First-principles data

| compound | case | theory | remark | base-10 logarithm of the desorption rate constant in s⁻¹ at 200 °C | base-10 logarithm of the desorption rate constant in s⁻¹ at 300 °C | base-10 logarithm of the desorption rate constant in s⁻¹ at 400 °C |
|---|---|---|---|---|---|---|
| Al(CH3)2Cp adsorbed on Al-terminated NiAl(100) | - | detailed balance with unit sticking on optB88-vdW//rev-vdW-DF2 | the same calculation in rev-vdW-DF2 missed its lab check on binding energies; an adsorbate's ring lies on the surface, and has nearly left its metal | -9.8 | -4.6 | -0.9 |
| AlH(CH3)Cl(ads) on Ni2Al3(10-11) with Al termination | - | detailed balance with unit sticking on r2SCAN+rVV10//rev-vdW-DF2 | the same calculation in rev-vdW-DF2 missed its lab check on binding energies | -7.7 | -3.4 | -0.3 |
| Al(hfac)Cl2 adsorbed on Al/Cu-terminated η2-CuAl(001) (axes b < c < a) | hfac: hexafluoroacetylacetonate | detailed balance with unit sticking on RPBE//rev-vdW-DF2 | the same calculation in rev-vdW-DF2 missed its lab check on binding energies | 7.7 | 9.7 | 11.0 |
| Zr(N(CH3)2)4 adsorbed on Al-terminated D023-ZrAl3(110) | - | detailed balance with unit sticking on r2SCAN+rVV10//rev-vdW-DF2 | the same calculation in rev-vdW-DF2 missed its lab check on binding energies | -5.3 | -0.3 | 3.2 |